r²SCAN+rVV10 predicts that GeTeSe (P1, #1) has a Bader volume averaged over Ge sites of 18.1 Å³, a Bader volume averaged over Te sites of 38.5 Å³ and a Bader volume averaged over Se sites of 33.4 Å³.